Calculations on BaCuSb in P63/mmc (+1.5% biaxial strain in the (10-10) plane, other dimensions held) with CHGNet 0.3.0+D3(BJ) (machine-learned potential) yield a ΔE vs. the undeformed cell of 4.296 meV/atom and an average of the two in-plane principal stresses (tension taken as positive) of 1.527 GPa.
With r2SCAN, we obtain for Au3PdSn6 in P3m1 (-2.4% (0001) biaxial strain, out-of-plane dimension fixed) a ΔE vs. the undeformed cell of 16.83 meV/atom and an average of the two in-plane principal stresses (tension taken as positive) of -5.018 GPa.